Simulation summary

HfZr₂TiN₄ in I-4m2 | BEEF-vdW | density of states N(E) averaged over approximately EF ± 0.4 eV 0.419 states/eV per atom
V₅MnRu₆ in Cmmm | HSE06 (remark: not the ground state) | density of states N(E) averaged over approximately EF ± 0.4 eV 0.494 states/eV per atom | spin polarisation of the electronic states near the Fermi level 67.19 % | largest atomic spin magnetic moment 4.081 μ_B
CaYRh₂ in P4/mmm | PBEsol | density of states N(E) averaged over approximately EF ± 0.4 eV 0.428 states/eV per atom
IrFe₈ in I4/mmm | HSE06 | density of states N(E) averaged over approximately EF ± 0.4 eV 0.503 states/eV per atom | spin polarisation of the electronic states near the Fermi level -60.20 % | largest atomic spin magnetic moment 3.047 μ_B
paramontroseite VO₂, substitutional chlorine impurity at the oxygen site (site 1 of 2), on 1 of 16 sublattice sites | r²SCAN | substitutional energy 2.4 eV
Ti₃Ir₄In in P4/mmm, neutral titanium vacancy (site 3 of 3), 32-atom host supercell, chemical potentials taken from the elemental phases | PET-OMat-S (machine-learned potential) | ΔEf 3.0 eV
KTlCu₂Cl₄ in I222, (010) surface plane, d_slab = 11.0 Å | r²SCAN | VBM depth below vacuum 5.9 eV
W3GaAl3Ge2 in C2, neutral C interstitial, 27-atom cell, from the pure elements | SevenNet-0 (machine-learned potential) | ΔEf 1.7 eV
Li₂AuSn₂ in Fddd, substitutional platinum impurity at the gold site, on 1 of 6 sublattice sites | LDA | density of states N(E) averaged over approximately EF ± 0.4 eV 0.283 states/eV per atom
Pd₆SnTe₂ in I4mm | optB88-vdW (remark: doubtful: it includes the strain energy of another functional's geometry) | ΔEf -0.3 eV atom⁻¹
Rh₂AgSn₄ in R-3m | PBEsol+DMFT | maximum long-time d-shell magnetic moment in the paramagnetic phase 0.012 μ_B | largest unscreened (instantaneous) d-shell local moment 1.109 μ_B | quasiparticle mass enhancement factor m*/mb 1.034
vacancy-ordered double perovskite Rb₂PdBr₆, (110) surface plane, d_slab = 3.6 Å | CHGNet 0.3.0+D3(BJ) (machine-learned potential) | surface energy 0.2 J/m^2